DFT results

According to PBEsol, o-HfO2 (Pca2₁, polar) ((001) film, biaxial strain ε = -2%, uniform switching, tetragonal pathway) (remark: the same calculation in r2SCAN+rVV10 missed its lab check; real films switch at far lower fields) has an intrinsic coercive field from max. dE/dP along the path, forward switching of 19.3 MV/cm and a backward intrinsic coercive field (maximum-slope estimate from the switching path) of 19.2 MV/cm. According to harmonic transition-state theory on optB88-vdW//rev-vdW-DF2, the surface reaction SiH3CH3_ads → CH3_ads + SiH3_ads over Mo(110) (remark: the same calculation in rev-vdW-DF2 missed its lab check on barriers; it probably has a faster way to split) has a log10 of the forward rate coefficient in s⁻¹ at 200 °C of 7.9, a log10 of the forward rate coefficient in s⁻¹ at 300 °C of 8.9, a log10 of the forward rate coefficient in s⁻¹ at 400 °C of 9.5, a log10 of the reverse rate constant in s⁻¹ at 300 °C, per site at unit coverages of 4.1 and a log₁₀ of the surface reaction probability per collision from the gas phase at 300 °C of 0.0. According to B2GP-PLYP-D3(BJ)//ωB97X-D3(BJ), the reaction SbH2(g) + e⁻ → SbH⁺(g) + H(g) + 2e⁻ (remark: not checked against measurements) has a minimum energy thermochemically required for the reaction at 0 K of 11.12 eV. According to LAK on r2SCAN geometries, an O atom (bonded to 1 Ga and 2 Zn; to 1 Ga and 3 Zn without the defect; 1.80 Å from the defect) at an O vacancy holding one H (charge +1; as H on metal; the missing O was bonded to 1 In, 1 Ga and 2 Zn; nearest metals Ga at 1.8 Å, Zn at 1.9 Å, In at 2.4 Å, Zn at 2.6 Å and Ga at 3.6 Å) in amorphous phase of In-Ga-Zn-O with 1:3:2 cation stoichiometry (remark: such values missed their lab check; a learned potential made the glass) has a ¹⁷O quadrupolar coupling constant C_Q of 4.26 MHz. At the transition-state theory on ωB97M-V//r2SCAN+rVV10 level, HfCl4 adsorbed on a full inhibitor layer of butylamine (bound by BuNH2 → C4H11N*; 1.7 per nm²), less one molecule per cell, on a-Si3N4 with 4.3 NH2/nm² and 4.3 NH/nm² (A = 1.16 nm², P = 10 Pa) (remark: not checked against measurements; one patch of a glass that a learned potential made; the slab has a lower form; with estimated vibrations) shows a log10 θeq of the intact molecule at 250 °C, neglecting reactions of 0.0. At the harmonic transition-state theory on optB88-vdW//rev-vdW-DF2 level, the reaction Ru(acac)(CO)* → Ru(acac)* + CO* on Ru(0001) (acac: acetylacetonate) (remark: the same calculation in rev-vdW-DF2 missed its lab check on barriers) shows a log10 of the forward rate coefficient in s⁻¹ at 200 °C of 9.5, a log10 of the forward rate coefficient in s⁻¹ at 300 °C of 9.9, a log10 of the forward rate coefficient in s⁻¹ at 400 °C of 10.2 and a log10 of the reverse rate constant in s⁻¹ at 300 °C, per site at unit coverages of 10.3. According to transition-state theory on rev-vdW-DF2//r2SCAN+rVV10, the reaction O-H* + Ru(cymene)(chd) → O-Ru(chd)(cymene·H)* (Ru(cymene)(chd) = (1,3-cyclohexadiene)(p-cymene)ruthenium) at a full inhibitor layer of bis(dimethylamino)dimethylsilane (bound by SiMe2(NMe2)2 + H* → SiC4H12N* + C2H7N; 0.7 per nm²) on methyl-terminated amorphous SiO2 with residual OH (2.8 Si-CH3 and 1.4 OH per nm²), a model of SiOCH (A = 1.45 nm², P = 10 Pa) (remark: not checked against measurements; an unconfirmed saddle; one patch of a glass that a learned potential made; the slab may have a lower form; with estimated vibrations) has a decadic logarithm of the rate coefficient in s⁻¹ for reaction out of the adsorbed state at 250 °C of -5.6. According to PBEsol ΔSCF on r2SCAN+rVV10 geometries, a C atom (bonded to 3 C and Ru; C-C 1.42 to 1.50 Å, C-Ru 2.23 Å) of gaseous (2,4-dimethylpentadienyl)(ethylcyclopentadienyl)ruthenium (Ru(EtCp)(dmpd)) (isolated molecule) (remark: its lab check passed, but lacked some of these elements) has a C 1s binding energy (referenced to the vacuum level, calibrated to one measured line) of 290.29 eV and a C 1s core-level shift with respect to C bound to 4 H atoms in gaseous CH4 of -0.55 eV. At the r2SCAN ΔSCF level, an O atom (bonded to 1 Al at 1.83 Å and 4 Mo at 2.21 to 2.54 Å; 1.2 Å outside the electrode's outer plane) in a stack of Mo(110)/amorphous Al2O3/Mo(110) with an excess of 6.2 O atoms nm⁻² (remark: atoms' shifts narrowly missed their lab check; one small model of the interface; the stack has a lower, rebuilt form; the shift's zero is unsure by a few tenths of an eV) shows a ΔEB(O 1s) relative to the a-Al2O3 average taken 3–5.5 Å from the metal electrode of -1.06 eV. At the BEEF-vdW on rescaled rev-vdW-DF2 geometries level, O out-diffusion at the Rh(111) surface (oxygen overlayer of 10.6 atoms/nm² (6 per cell), most loosely bound atom migrating from its most stable interstitial site in the top 2.15 Å to its most stable adsorption site, others left adsorbed) (remark: not checked against measurements; the saddle leads to a state with a displaced host atom) shows an overall activation barrier Ea (not ZPE-corrected) of 0.35 eV. According to HSE06 on r2SCAN geometries, an O atom (bonded to 3 In at 2.12 to 2.15 Å) in low-density a-InGaZnO4 model with ρ = 5.24 g·cm⁻³ (quenched, defect-free, sample ID 8) (remark: such values missed their lab check; a learned potential made the glass; the sign means little, as η is near 1) has a ¹⁷O quadrupolar coupling constant C_Q of 2.35 MHz. According to PBEsol, a single Pt adatom on monolayer MoS2 (remark: the same calculation in r2SCAN+rVV10 missed its lab check on barriers) has a lowest hopping diffusion barrier of 0.698 eV. At the r2SCAN-D4//ωB97X-D3(BJ) level, the gas-phase dissociative electron attachment e⁻ + SiMe2(OH)2 → SiMe(OH)2 + CH3⁻ (remark: not checked against measurements) shows a minimum energy thermochemically required for the reaction at 0 K of 3.85 eV. At the ωB97M-V/C-PCM//B3LYP-D4 level, the aqueous oxidation of the Si-Si bond of SiF3-SiH3 (a cluster model of silicon) by H2O2 (3 further explicit waters, etchant at 1 mol/L, multistep oxidation) (remark: this method missed its lab check; in ωB97M-V/SMD it lies below a neighboring minimum, so is no barrier from that side) shows a relative Gibbs energy of TS2 (hydrogen transfer, 25 °C, separated reactants as zero) of 34.4 kJ mol⁻¹. At the PBEsol + Landauer transport level, the asymmetric 43.2° grain boundary (5 -8 4)/(-10 -2 1) (Σ35) in fluorite PtAl2 (remark: the same calculation in r2SCAN missed its lab check on pure metals' clean boundaries; may depend on the cell's size) shows an ASR (area-specific resistance) of 0.843 fΩ m², an average probability that an electron coming from the (5 -8 4) grain is reflected of 43.4 %, an average probability that an electron coming from the (-10 -2 1) grain is reflected of 44.1 % and a specific Landauer conductance (per unit area) of 0.5187 ×10¹⁵ S/m². At the ωB97M-V/SMD//B3LYP-D4 with no outer waters level, the reaction [IrCl(H2O)5]²⁺(aq) + Cl⁻(aq) ⇌ [IrCl2(H2O)4]⁺(aq) + H2O (remark: this method missed its lab check; the method's mean absolute error on like measurements is 8.1 log units; a structure keeps a stray imaginary mode) shows a log₁₀ K_bind (25 °C) of 11.9 and a standard reaction Gibbs energy at 25 °C of -67.7 kJ mol⁻¹. At the r2SCAN+rVV10//rev-vdW-DF2 level, cyclo[CH(Si)CHCHCHCH] adsorbed on Si-terminated MnP-type RhSi(011) (axes b < a < c) (remark: the same calculation in rev-vdW-DF2 missed its lab check) shows an energy of formation from SiH4(g), CH4(g) and H2(g) of 5.20 eV. According to harmonic transition-state theory on r2SCAN+rVV10//rev-vdW-DF2, CH2C(CH2)C(CH)CH(a) → CH2C(CH2)CCH(a) + CH(a) on the (110) face of CsCl-prototype RuSi terminated by both Ru and Si (remark: the same calculation in rev-vdW-DF2 missed its lab check on barriers; the surface itself rearranges) has a log10 of the forward rate coefficient in s⁻¹ at 200 °C of -0.5, a log10 of the forward rate coefficient in s⁻¹ at 300 °C of 2.0, a log10 of the forward rate coefficient in s⁻¹ at 400 °C of 3.7 and a log10 of the reverse rate constant in s⁻¹ at 300 °C, per site at unit coverages of 7.3. At the HSE06 on r2SCAN+rVV10 geometries level, Lu-substituted AlN in the zinc blende structure, with a Lu cation site fraction of 4.17% (no applied stress, one SQS realization with cell contents Al46Lu2N48) (remark: not checked against measurements) shows a ΔE vs. wurtzite (B4) of 58.9 meV per formula unit. According to r²SCAN, shear displacement by [0001] across the (10-10) plane in ZnO (P6_3mc, hexagonal) (slip between atomic layers separated by 1.87 Å) (remark: not checked against measurements; a relaxation didn't converge; the crystal came apart on this path, so it's no barrier to slip) has a γus (normal relaxation only) of 2596 mJ/m², a fractional slip displacement at the energy maximum, relaxed only along the plane normal of 0.5 and a τ_max (relaxed only along the normal) of 21.47 GPa. At the RPBE level, a 2-atom Ag cluster on Ti(0001) (lowest form found, unreacted with the surface) (remark: the same calculation in r2SCAN+rVV10 missed its lab check; the slab's magnetism may be an artefact) shows an Eb = [n E_adatom/slab − E_cluster/slab − (n − 1) E_slab]/n of 0.05 eV, an adatom detachment energy (one atom, final state an isolated adatom) of 0.10 eV, a formation energy per metal atom (reference: bulk metal) of -0.44 eV and an average binding energy per atom of the supported cluster, free-atom reference (positive = bound) of 2.46 eV. According to r2SCAN on HSE06 geometries, a defect pair of N at a substitutional site and Zn at a substitutional site (N_Si–Zn_Si) in diamond cubic Si (Fd-3m, cubic) (charge 0, spin 1/2, about Cs symmetry, nucleus: Si with 4 Si at 2.35 to 2.36 Å, 3.84 Å from the atom with the most spin, mean of 2 alike) (remark: the isotropic part lacks core polarization) has an isotropic hyperfine constant a(²⁹Si) of -7.31 MHz and an axial component b of the ²⁹Si hyperfine tensor (A∥ = a + 2b) of -2.50 MHz. According to RPBE//rev-vdW-DF2, the reaction SiCl2I2* → SiClI2* + Cl* on Si-terminated TiSi(210) (axes b < c < a) (remark: it probably has a faster way to split; no saddle was found on the path) has an E_max(proposed path) − E(gas-phase reactant) of -0.37 eV. According to ωB97M-V//r2SCAN+rVV10, the reaction AlH3* → Al vacancy + AlH3(g) at a top Al atom (originally bonded to 4 F and 2 O) on amorphous AlOF (in a rebuilt form of the surface, 1.39 nm² cell) (remark: not checked against measurements; a state may be metastable; one site of one small amorphous model) has an E_des of the etch product of 2.99 eV.